| Compound | Symmetry | Case | Method | Result |
|---|---|---|---|---|
| AgPb | - | film, in (110) orientation,, ca. 13 Å thick | DFT-PBE | lattice constant a 3.662 Å; lattice constant b 5.179 Å; mean distance to the nearest neighbour 3.104 Å; height between the outermost atoms 10.54 Å |
| S₄SnTi(110) slab | Imma | 10.2 Å thin film | DFT-PBE | calculated band gap 0.86 eV |